Simulation summary

magnesium zinc oxide (Mg4Zn3O7) (R-3m, rhombohedral), R-3m ordered phase, 43% dissimilar pairs / BLYP / volume 10 Å³ per atom